Computed values

At the HSE06 on r2SCAN geometries level, a Ga atom (bonded to 4 O; 2.65 Å from the defect) at interstitial H (charge -1; as H on metal; nearest metals In at 1.7 Å, In at 2.0 Å, Ga at 2.6 Å, Ga at 2.7 Å and Ga at 3.5 Å) in amorphous In-Ga-Zn-O (In:Ga:Zn = 3:2:1) (remark: such values missed their lab check; a learned potential made the glass; usually not the lowest form at this charge) shows a quadrupole coupling C_Q of ⁷¹Ga of -17.5 MHz. According to LAK on r2SCAN geometries, an In atom (bonded to 5 O; 3.61 Å from the defect) at an O vacancy holding two H (charge 0; as two H on metals; the missing O was bonded to 1 In and 3 Zn; nearest metals Zn at 1.9 Å, Zn at 1.9 Å, In at 2.1 Å, Zn at 2.2 Å and In at 3.6 Å) in amorphous In-Ga-Zn-O (In:Ga:Zn = 5:1:6) (remark: such values missed their lab check, which had only other elements; a learned potential made the glass) has a quadrupole coupling C_Q of ¹¹⁵In of -196 MHz. At the transition-state theory on rev-vdW-DF2//r2SCAN+rVV10 level, the reaction Ru(tmm)(CO)3 → Ru(tmm)(CO)2* + CO (Ru(tmm)(CO)3 = tricarbonyl(trimethylenemethane)ruthenium) at a full inhibitor layer of trimethoxy(propyl)silane (bound by Si(nPr)(OMe)3 + H* → SiC5H13O2* + CH4O; 2.3 per nm²), less one molecule per cell, on hydroxylated m-ZrO<sub>2</sub>(-111) slab carrying 4.5 bridging OH per nm² (surface cell area 1.33 nm², p = 10 Pa) (remark: not checked against measurements; with estimated vibrations) shows a Arrhenius activation energy of the reaction from the adsorbed state (250 °C) of 1.93 eV, a log10 of the rate constant of the reaction from the adsorbed state in s⁻¹ (250 °C) of -5.5 and a log10 of the reaction probability per collision (250 °C) of -14.7. At the r2SCAN+rVV10 level, β-Si3N4(0001) with 6.0 NH2 and 6.0 NH per nm², after replacing 0.7 NH2 per nm² by F (1.50 nm² cell) shows a mean Bader charge (added F bonded to 1 Si) of -0.89 e and a mean F-Si bond length (added F bonded to 1 Si) of 1.607 Å. According to TASK, Fe on Ga's site with added H near the interface of amorphous SiO2 on amorphous InGaZnO4 (model 2) (4.1 Å into the amorphous InGaZnO4 from interface 1) (remark: one site in one model; shallow levels aren't counted) has a stable charge with the Fermi level at the VBM of amorphous InGaZnO4 of 2 e and a stable charge with the Fermi level at the CBM of amorphous InGaZnO4 of 1 e. According to r2SCAN-D4//ωB97X-D3(BJ), gaseous Al2Cl6 (name: aluminium trichloride dimer) (remark: this method's mean absolute error is over its lab check's limit) has a vertical ionization energy of 10.58 eV. According to HSE06 on r2SCAN geometries, Fd-3m Ge_(1−x)Ga_x with x = 1.85% (8.1×10²⁰ substitutional Ga atoms per cm³) (periodic dopants in charge state q = 0, undoped lattice parameters from r2SCAN, w/o SOC, CB edge taken as E<sub>c</sub>(L)) (remark: this method missed its lab check) has a rise of the absorption edge of 0.607 eV, an optical effective mass of the holes of 0.292 m_e and a unscreened plasma energy of 1.96 eV. According to r2SCAN-D4//ωB97X-D3(BJ), the process e⁻ + W(CO)(NO) → W(NO)⁻ + CO (DEA, gas phase) (remark: not checked against measurements; a ground state's spin is unsure) has a thermochemical threshold energy at 0 K of 0.46 eV. At the GGA-PBEsol level, the anatase polymorph of TiO<sub>2</sub> with substitution of 2 Ti by Ga and 2 O by Cl in every 8 formula units (most stable configuration found, cell and ions fully relaxed, P21 symmetry, ideal anatase axes (a ≤ b), single-domain response at fixed strain, T = 0 K) (remark: the same calculation in r2SCAN+rVV10 missed its lab check; the anatase cell is probably only metastable) shows a permittivity between fields of ±1 MV/cm (along b) of 31.6, a polarization induced by 1 MV/cm (along b, in the stiffer sense) of 2.70 μC/cm², an energy density stored at 1 MV/cm (along b, in the stiffer sense) of 1.34 J/cm³, a polarization induced by 1 MV/cm (along b, in the softer sense) of 2.72 μC/cm² and an energy density stored at 1 MV/cm (along b, in the softer sense) of 1.36 J/cm³. According to r2SCAN-D4/SMD//B3LYP-D4, aqueous hydrolysis of the silicon–nitrogen bond by H2O in silicon nitride modeled as the Si(OH)<sub>3</sub>-NH<sub>2</sub> cluster (associative route in pure H₂O, 6 explicit waters in addition to the reactants) (remark: this method missed its lab check) has a Gibbs energy of the reactant complex relative to the separated reactants (25 °C) of -5.1 kJ/mol, a Gibbs energy of the first transition state relative to the separated reactants (Si-O forms, 25 °C) of 24.6 kJ/mol, a Gibbs energy of the first intermediate relative to the separated reactants (adduct, 25 °C) of 19.0 kJ/mol, a Gibbs energy of the second intermediate relative to the separated reactants (adduct, 25 °C) of 26.9 kJ/mol, a Gibbs energy of the third intermediate relative to the separated reactants (adduct, 25 °C) of -20.4 kJ/mol and a Gibbs energy of the fourth transition state relative to the separated reactants (Si-N breaks, 25 °C) of -5.3 kJ/mol. At the r2SCAN+rVV10 level, perovskite CaZrO3 ((001) film at 0% biaxial strain, space group Pnma, pseudocubic axes a ≤ b) (remark: this method missed its lab check; r2SCAN+rVV10 missed a lab check of how strain shifts anatase's soft mode) shows a soft-mode frequency along a of 184 cm-1, a soft-mode frequency along b of 94 cm-1, a soft-mode frequency along c of 184 cm-1, a soft-mode share of the ionic permittivity along a of 0.14, a soft-mode share of the ionic permittivity along b of 0.57 and a soft-mode share of the ionic permittivity along c of 0.15. At the PBE0-D3(BJ)/SMD//B3LYP-D4 level, the aqueous-phase reaction of SiH<sub>3</sub>-OH with HF and H<sub>3</sub>O⁺ that breaks the Si–O bond (associative mechanism, 3 additional explicit waters, preformed etchant complex at 1 mol/L) (remark: this method missed its lab check) shows a Gibbs energy barrier at 25 °C (largest rise from the reactants or any minimum reached first) of 45.6 kJ/mol and a log10 of the Eyring rate per bond in s⁻¹ (25 °C, 1 mol/L of preassociated etchant) of 4.8. According to RPBE//rev-vdW-DF2, BHCl adsorbed on Ir(111) (remark: the same calculation in rev-vdW-DF2 missed its lab check) has a formation energy (against BH3(g), HCl(g) and H2(g)) of -1.75 eV. According to r2SCAN with semicore states, an In atom (bonded to 5 O at 2.04 to 2.39 Å) in a-InGaZnO<sub>4</sub> (cooling rate 270 K/ps) (quenched sample no. 2, free of defects) (remark: such values missed their lab check, which had only other elements; a learned potential made the glass) has a quadrupole coupling C_Q of ¹¹⁵In of 194 MHz. According to LC-ωPBE-D3(BJ)/SMD//B3LYP-D4, the splitting of the germanium–hydrogen bond of GeH(SiH<sub>3</sub>)<sub>2</sub>–H (a cluster mimicking SiGe) by solvent water (pure water, 3 explicit water molecules added, direct reaction, no adduct formed) (remark: this method missed its lab check) has a Gibbs energy of the reactant complex relative to the separated reactants (25 °C) of 20.6 kJ/mol, a Gibbs energy of the transition state relative to the separated reactants (Ge-O forms, Ge-H breaks and 4 H transfers, 25 °C) of 189.1 kJ/mol and a Gibbs energy of the product complex relative to the separated reactants (25 °C) of 30.9 kJ/mol. According to ωB97X-D3(BJ), the reactant complex for gas-phase abstraction from TaI<sub>5</sub> by SiH<sub>3</sub> to give TaI<sub>4</sub> and SiH<sub>3</sub>I (2S+1 = 2) has a Ta-I distance (bond that the reaction breaks) of 2.67 Å, a Ta-I Mayer bond order (bond that the reaction breaks) of 1.14, a Si-I distance (bond that the reaction forms) of 3.47 Å and a Si-I Mayer bond order (bond that the reaction forms) of 0.09.